| formula | symmetry | system | functional | remark | result |
|---|---|---|---|---|---|
| yttrium chromium iron oxide (Y2CrFeO6) | P2_1/c, monoclinic | - | r2SCAN | - | magnetic moment 0.2 μB/atom |
| ordered Hf0.25Ti0.75O2 | Immm, orthorhombic | - | HSE06 | - | calculated band gap 3.4 eV |
| WMoCSi | P3m1 | +2% biaxial strain in the (0001) plane | PBE | - | volume 13 Å³/atom |
| ZrTiN2 | P-6m2 | started as P-6m2 | PBE | - | calculated band gap 0.0 eV |
| MgZn3O4 | P3m1 | - | SevenNet-l3i5 (machine-learned potential) | - | volume 12 Å³/atom |
| intermetallic BaPtAl | P-6m2, hexagonal | - | PBE | doubtful | mean Fermi velocity 3.709 10⁵ m/s |
| ordered ScIn0.5Ga0.5O3 | Cm, monoclinic | - | r2SCAN | - | electron effective mass 0.43 m_e |
| aluminum arsenide | - | pressure: 3 GPa | MS2 | - | hole mass (harmonic mean over directions) 0.295 m_e |